Calculations on Ca2BaF6 (space group C2/m, No. 12) with r2SCAN meta-GGA yield a highest polar LO phonon frequency of 476 cm^-1.

With r2SCAN meta-GGA, we obtain for TiGa2O5 (space group P2_1, No. 4) a highest polar LO phonon frequency of 873 cm^-1.

With r2SCAN meta-GGA, we obtain for VBaSbO6 (space group P-31c, No. 163) a highest polar LO phonon frequency of 705 cm^-1.

Calculations on AlLa3Se6 (space group Cmc2_1, No. 36) with r2SCAN and r2SCAN+rVV10 yield a highest polar LO phonon frequency of 381 cm^-1.